{"formula": "Y₄N₃", "sg": "I4/mmm", "case": "(100) face, 7.3-Å-thick slab", "xc": "HSEsol", "theoretical E_g [eV]": 0.0}
{"formula": "IrSb₂", "sg": "P2₁/c", "xc": "MACE-MPA-0+D3(BJ) (machine-learned potential)", "ΔH_f [eV per atom]": -0.4}
{"formula": "SrCa2Mg3O6", "sg": "C2/m", "xc": "SevenNet-l3i5+D3(BJ) (machine-learned potential)", "incompressibility [GPa]": 114}
{"formula": "Al₂GaAsSb₂", "sg": "I4̄m2", "case": "(100) face, 10.6-Å-thick slab", "xc": "r2SCAN", "valence band maximum below the vacuum level [eV]": 5.0}
{"formula": "C54 TiSi2", "sg": "Fddd", "case": "Sn substituting for Ti, 1 in 12", "xc": "r2SCAN", "energy of substitution [eV]": 5.1}
{"formula": "L12 Ir₃Ti", "sg": "Pm3̄m", "case": "(311) face, 5.8-Å-thick slab", "xc": "PET-MAD-S 1.6 (machine-learned potential)", "surface energy [J/m²]": 3.3}
{"formula": "LaO2", "sg": "Amm2", "case": "(010) surface, 5.6 Å film", "xc": "HISS", "valence band maximum below the vacuum level [eV]": 6.4}
{"formula": "Zn₄Rh₂GeSi", "sg": "P6̄m2", "case": "neutral rhodium-site vacancy (next to 3 Ge and 8 Zn), calculated in a cell of 32 atoms", "xc": "r2SCAN+SOC", "density of states N(E) averaged over approximately E_F ± 0.4 eV [states/eV per atom]": 0.210}
{"formula": "Mg4Pt2GaSi", "sg": "P-6m2", "case": "(11-20) surface, 4.3 Å film", "xc": "MACE-MPA-0 (machine-learned potential)", "surface energy [J/m²]": 0.9}
{"formula": "Ga₆AsSb₅", "sg": "C2", "case": "zinc-on-gallium substitution (next to 4 Sb), substitution level 1/24", "xc": "PBEsol", "remark": "doubtful", "energy of substitution [eV]": 0.3}
{"formula": "Mo₄W₂Nb", "sg": "I4mm", "xc": "r2SCAN+SOC", "density of states N(E) averaged over approximately E_F ± 0.2 eV [states/eV per atom]": 0.388}
{"formula": "Zn₂Ge₂Sb₃P", "sg": "C2", "xc": "rSCAN", "remark": "doubtful: it includes the strain energy of another functional's geometry", "ΔH_f [eV per atom]": -0.1}
{"formula": "CrW₃B₄", "sg": "Imm2", "case": "(010) face, 7.7-Å-thick slab", "xc": "HSE06", "density of states N(E) averaged over approximately E_F ± 0.2 eV [states/eV per atom]": 0.265, "spin polarisation in the vicinity of the Fermi level [%]": 1.44, "maximum spin magnetic moment on a single atom [μ_B]": 2.951}
{"formula": "GaIn₆Te₆Se", "sg": "Cm", "case": "neutral tellurium-site vacancy (site 4 of 6), 42-atom cell, μ_i = μ_i(pure element)", "xc": "r2SCAN", "remark": "doubtful: it includes the strain energy of another functional's geometry", "defect formation energy [eV]": 1.1}
{"formula": "Yb3Co", "sg": "Pnma", "case": "(100) surface, 3.6 Å film", "xc": "PET-OMat-S (machine-learned potential)", "surface energy [J/m²]": 1.2}
{"formula": "Hf₅MgN₆", "sg": "C2/m", "xc": "r2SCAN", "V/N [Å3/atom]": 11}